Simulation summary

We ran HISS on oxygen interstitial close to the amorphous HfO2/amorphous InGaZnO4 interface (0.0 Å from interface 1 on the amorphous HfO2 side, 2 O neighbours at q = +2, 1 Ga, 1 Hf and 1 Zn neighbours at q = -2) (remark: one site in one model; includes a wider rearrangement of the stack; the defect moves or rebonds away from this site; not converged with the cell's size; its depth differs with its charge; the same calculation in HSE06 missed its lab check) and found that its effective correlation energy U (charge -1) is -3.68 eV.

We ran HSE06 on an O vacancy near the interface of orthorhombic HfO2(100) on amorphous SiO2 (1.8 Å into the orthorhombic HfO2 from interface 2, at a site bonded to 3 Hf) (remark: one site in one model; not converged with the cell's size; this method missed its lab check) and found that its effective correlation energy U (charge +1) is 0.12 eV, its effective correlation energy U (charge 0) is 1.17 eV and its effective correlation energy U (charge -1) is -0.15 eV.

When interstitial O close to the interfaces between SiO2 and both polar basal faces of 4H-SiC (model 3) (0.7 Å into the amorphous SiO2 from interface 1, the Si face, (0001), of 4H-SiC against SiO2, bonded to 1 C + 1 Si at charge +2, bonded to 2 Si at charge -2) is calculated with TASK (remark: one site in one model; the same calculation in HSE06 missed its lab check), the effective correlation energy U (charge +1) is -0.33 eV.

When a near-interfacial V_O center in the SiO2 (amorphous)/β-Ga2O3(-201) stack (distance to interface 2 = 4.2 Å, in a-SiO2, Si coordination number 2) is calculated with TASK (remark: one site in one model; the same calculation in HSE06 missed its lab check), the effective correlation energy U (charge +1) is 0.32 eV.

When an interstitial O2 molecule in amorphous Ga-Zn oxide (Ga:Zn = 1:2) (mean over sites beside voids) is calculated with HISS (remark: a learned potential made the glass; not checked against measurements, and a related check on crystals missed), the effective correlation energy U is 0.05 eV.

We ran r²SCAN on a near-interface interstitial H atom in the pseudomorphic In0.5Ga0.5P-on-GaAs(001) stack (d = 5.3 Å from interface 1 into In0.5Ga0.5P, 1 P bond(s) for q = +1, 1 Ga bond(s) for q = -1) (remark: one site in one model; its depth differs with its charge; the same calculation in HSE06 missed its lab check) and found that its effective correlation energy U (charge 0) is -0.59 eV.

When O vacancy near the amorphous La2O3/amorphous HfO2 interface (at a depth of 1.3 Å in amorphous HfO2 from interface 1, with 3 Hf and 1 La nearest neighbors) is calculated with r²SCAN (remark: one site in one model; not converged with the cell's size; the same calculation in HSE06 missed its lab check), the effective correlation energy U (charge -1) is 0.06 eV.

When the arsenic vacancy near the interface between HfO2 and In-terminated InAs(001) (interface 1, upper (001) surface of InAs, cation-terminated, adjoining HfO2: site 5.0 Å within InAs, bonded to 4 In) is calculated with TASK (remark: one site in one model; the defect moves or rebonds away from this site; not converged with the cell's size; the same calculation in HSE06 missed its lab check), the effective correlation energy U (charge -2) is -0.19 eV.

We ran r²SCAN on a Ge monovacancy near the interface between HfO2 and Ge(001) (Ge region, 4.7 Å from its upper (001) boundary with HfO2 (interface no. 1), 4 Ge in the site's first coordination shell) (remark: one site in one model; not converged with the cell's size; the same calculation in HSE06 missed its lab check) and found that its effective correlation energy U (charge 0) is 0.34 eV, its effective correlation energy U (charge -1) is 0.10 eV, its effective correlation energy U (charge -2) is 0.55 eV and its effective correlation energy U (charge -3) is 0.28 eV.

We ran TASK on a Ga vacancy near the interface of SiO2 on GaN(1-100) (1.5 Å into the GaN from interface 2, at a site bonded to 4 N) (remark: one site in one model; not converged with the cell's size; the same calculation in HSE06 missed its lab check) and found that its effective correlation energy U (charge -2) is 0.96 eV.

We ran HSE06 on a-In-Ga-O (In:Ga = 3:1) containing an O_i defect (site whose q = 0 relaxed structure is a peroxide, cation distances 2.11 Å (In) and 2.13 Å (In) for one O, 2.12 Å (In) and 2.14 Å (Ga) for the other) (remark: a learned potential made the glass; not checked against measurements, and a related check on crystals missed; a single hole may be bound too weakly; one site in one model; includes a lasting rearrangement of the glass) and found that its effective correlation energy U is -0.40 eV.

When a Si monovacancy near the interface between Si3N4 and Si(001) (depth 9.3 Å in Si (interface 1), site coordinated by 4 Si) is calculated with TASK (remark: one site in one model; a nearby site is lower; a lower state of another sort isn't counted; the defect moves or rebonds away from this site; the carrier is trapped on other atoms nearby; the same calculation in HSE06 missed its lab check), the effective correlation energy U (charge -1) is 0.45 eV.

We ran HSE06 on an Al vacancy close to the SiO2/Al0.25Ga0.75N interface for the two polar orientations of Al0.25Ga0.75N (site 3.1 Å inside Al0.25Ga0.75N from interface 1, where the metal face (0001) of Al0.25Ga0.75N meets SiO2, with 4 N nearest neighbours) (remark: one site in one model; the defect moves or rebonds away from this site; a broken-symmetry spin state; this method missed its lab check) and found that its effective correlation energy U (charge +1) is 0.19 eV.

When an As vacancy near the interface of Al2O3 on As-terminated In0.5Ga0.5As(001) (9.7 Å into the In0.5Ga0.5As from interface 1, the upper As-terminated (001) face of In0.5Ga0.5As against Al2O3, at a site bonded to 2 Ga + 2 In) is calculated with TASK (remark: one site in one model; the same calculation in HSE06 missed its lab check), the effective correlation energy U (charge +2) is -0.48 eV and the effective correlation energy U (charge +1) is 1.51 eV.

We ran HISS on Al-vacancy defect near the interface between Al2O3 and Al0.25Ga0.75N(0001) (in Al0.25Ga0.75N, 3.4 Å from interface 1 (Al0.25Ga0.75N (0001), Ga face, against Al2O3), 4 N neighbours) (remark: one site in one model; the defect moves or rebonds away from this site; a broken-symmetry spin state; the same calculation in HSE06 missed its lab check) and found that its effective correlation energy U (charge +2) is -0.72 eV and its effective correlation energy U (charge +1) is 0.98 eV.

We ran r²SCAN on O vacancy near the amorphous La2O3/amorphous SiO2 interface (at a depth of 0.5 Å in amorphous La2O3 from interface 1, with 2 La and 1 Si nearest neighbors) (remark: one site in one model; a nearby site is lower; a lower state of another sort isn't counted; not converged with the cell's size; a lower structure may be missing; the same calculation in HSE06 missed its lab check) and found that its effective correlation energy U (charge +1) is 1.20 eV.